According to PET-OMAD-S (machine-learned potential), NaTiS2 (sodium titanium disulfide) (R-3m) has a shear modulus (Hill average) of 39.00 GPa, a Young's modulus (Hill average) of 97.13 GPa, an elastic constant C11 of 125.0 GPa, an elastic constant C12 of 31.07 GPa, an elastic constant C13 of 39.39 GPa and an elastic constant C33 of 103.2 GPa.
According to DFT-LDA, intermetallic WCo2Ag (P4/mmm) has an energy of formation of 0.38 eV per atom.
At the r2SCAN+D3(BJ)-ATM level, Al2Sn (Fm-3m) (remark: doubtful) shows a density of states within about 0.2 eV of the Fermi level of 0.257 states/eV per atom.
According to DFT (PBE), NiAl (nickel monoaluminide) (P-6m2) (with the lattice vectors of AgAl) has a net moment of 0.00 μB per atom.